Simulation summary

- K2NiO2, (110) film, about 11 Å thick: hybrid DFT (HSE06) VBM depth below vacuum 5.1 eV